DFT results

formula  case  theory  remark  harmonic wavenumber [cm-1]  harmonic wavenumber with D in place of H [cm-1]
α-cristobalite SiO2(101) surface with 4.9 single silanol groups per nm²  band of the torsion of OH bonded to Hf (one mode per cell) at the reacting site after the step Hf-O-H* + SiMe3(NMe2) → Hf-O-SiMe3* + HNMe2 (earlier: HfCl4 binds at O-H and loses Cl as HCl, then H2O replaces the grafted group's Cl with OH, releasing HCl (three times)), 1.6 nm² supercell  r2SCAN+rVV10  such values missed their lab check in r2SCAN+rVV10; the product may have lower forms; less sure, as it couples to atoms that were held  457  350